| Compound | Symmetry | Method | Total magnetic moment per atom [Bohr magnetons per atom] |
|---|---|---|---|
| Ag3Ge5As6 | I-4 | r²SCAN | 0.00 |